First-principles data

## YBiO2F2 [P-4m2]
r2SCAN meta-GGA results
ΔE_hull: 100 meV/atom
cohesive energy Ec: 5.30 eV per atom
ρ: 7.25 g/cc
heat of formation with spin-orbit effects included: -2.902 eV per atom

## monoclinic Co1 O4 V1 [C2/m]
r²SCAN+U results
ΔE_hull: 38 meV/atom
ρ: 4.54 g/cc